Computed values

| formula | symmetry | theory | volume after relaxation with a machine learning potential [Å^3/atom] | formation energy from a machine learning potential at its own optimized geometries [eV atom⁻¹] | ML-potential decomposition energy (negative if stable, all structures relaxed with the same potential) [meV atom⁻¹] |
|---|---|---|---|---|---|
| Ac3RuIr2Sn3 | P-62m | the learned potential PET-MAD, at its own relaxed structure and not DFT's | 24.47 | -0.629 | 27 |
| KZn4SnSb2 | R-3m | the learned potential PET-MAD, at its own relaxed structure and not DFT's | 25.80 | -0.148 | 92 |
| LiTi2Zn2Al | P4/mmm | the learned potential PET-MAD, at its own relaxed structure and not DFT's | 15.08 | -0.271 | 40 |
| KLa3Zn4Te2 | R-3m | the learned potential PET-MAD, at its own relaxed structure and not DFT's | 29.01 | -0.922 | 48 |